First-principles data

According to B3LYP-D4/C-PCM with 12 explicit outer waters, [GeF$_{5}$(H$_{2}$O)]− in water (octahedral, S = 0) has an average bond distance r(Ge–F) of 1.822 Å, a mean Ge–O(aqua) distance of 1.939 Å, a number of hydrogen bonds donated to outer-sphere water molecules of 2 and a number of hydrogen bonds accepted from outer-sphere water molecules of 5.
According to B3LYP-D4/C-PCM with 12 explicit outer waters, [GeF$_{3}$]− in water (trigonal pyramid, spin singlet) has an average bond distance r(Ge–F) of 1.889 Å, a number of hydrogen bonds donated to outer-sphere water molecules of 0.00 and a number of hydrogen bonds accepted from outer-sphere water molecules of 5.
At the B3LYP-D4/C-PCM with 12 explicit outer waters level, [GeF$_{2}$(OH)$_{3}$]− in water (singlet, trigonal-bipyramidal structure) shows an average bond distance r(Ge–F) of 1.875 Å, a mean bond length ⟨Ge–OH⟩ of 1.795 Å, a number of hydrogen bonds donated to outer-sphere water molecules of 2 and a number of hydrogen bonds accepted from outer-sphere water molecules of 5.